crystal; symmetry; system; theory; greatest distance moved by any host atom [Å]
Al2PAs; P3m1; neutral As interstitial, 36-atom cell; PBEsol; 1.174
corundum-type Ga2O3; -; neutral oxygen interstitial (O(i)), cell size N_atoms = 40; PBE; 0.738
GaAlNP; R3m; neutral phosphorus vacancy (V(P)), cell size N_atoms = 52; PBEsol; 0.463
InPS4; I-4; neutral S vacancy, 30-atom cell; LDA; 0.660
Y2Sc3N5; C2/m; neutral scandium interstitial (Sc(i)), cell size N_atoms = 30; PBEsol; 1.913
PtTe; R-3m; neutral platinum interstitial (Pt(i)), cell size N_atoms = 28; PBEsol; 0.118
ordered In0.5Al0.5N; I-42d; neutral indium interstitial (In(i)), cell size N_atoms = 32; PBEsol; 1.205
WSiC2; P63mc; neutral Si interstitial, 32-atom cell; PBE; 2.014
SnPtSSe3; P3m1; neutral Li interstitial, 24-atom cell; PBE+D3(BJ); 0.309
RhIr3O8; P2/m; neutral N interstitial, 24-atom cell; PBE; 1.152
MgZnO2; P3m1; neutral O interstitial, 36-atom cell; PBEsol; 0.804
calcite-type GaBO3; R-3c; neutral hydrogen interstitial (H(i)), cell size N_atoms = 40; PBEsol; 0.174
TaS2; R-3m; neutral O interstitial, 24-atom cell; PBE+D3(BJ); 0.737
L12 PdAu3; -; neutral boron interstitial (B(i)), cell size N_atoms = 32; PBEsol; 0.130
sphalerite-type CdSe; -; neutral oxygen interstitial (O(i)), cell size N_atoms = 32; PBE; 0.747
YSc2AlN4; R3m; neutral oxygen interstitial (O(i)), cell size N_atoms = 32; PBEsol; 0.346
Ga3Al4PAs6; Cm; neutral arsenic interstitial (As(i)), cell size N_atoms = 42; PBEsol; 1.310
Ga3PSb2; P3m1; neutral gallium interstitial (Ga(i)), cell size N_atoms = 24; PBEsol; 0.136
GaP; C2/m; neutral P interstitial, under -1% of biaxial strain in the (11-20) plane, 36-atom cell; PBEsol; 1.261
SrBr2; Pnma; neutral Sr interstitial, 24-atom cell; PBE; 2.467
rock-salt KCl; Fm-3m; neutral potassium interstitial (K(i)), cell size N_atoms = 32; PBE; 0.537
ordered Sn0.2Si0.8C; R3m; neutral tin interstitial (Sn(i)), cell size N_atoms = 30; PBE; 1.490
Ge5SiN8; Pm; neutral Cu interstitial, 28-atom cell; r2SCAN; 0.395
Se; P3_121; neutral carbon interstitial (C(i)), cell size N_atoms = 27; PBE+D3(BJ); 1.077
beta-ZrNCl; -; neutral oxygen interstitial (O(i)), cell size N_atoms = 24; PBE+D3(BJ); 0.844
ordered Hf0.4Zr0.6N; C2/m; neutral hydrogen interstitial (H(i)), cell size N_atoms = 30; r2SCAN; 0.151
YNbO4; P2/c; neutral oxygen vacancy (V(O)) (3-fold site), cell size N_atoms = 24; PBEsol; 0.212
ReMoO6; P4mm; neutral hydrogen interstitial (H(i)), cell size N_atoms = 32; PBE; 0.466
BiSb3Te6; Cm; neutral oxygen interstitial (O(i)), cell size N_atoms = 30; PBE+D3(BJ); 0.528
ZrN; P6_3/mmc; neutral boron interstitial (B(i)), cell size N_atoms = 36; PBEsol; 0.402
SnPtSe4; P-3m1; neutral tin interstitial (Sn(i)), cell size N_atoms = 24; PBE+D3(BJ); 2.047
ordered Co2Si0.75Ge0.25; Pm; neutral oxygen interstitial (O(i)), cell size N_atoms = 24; PBE; 0.518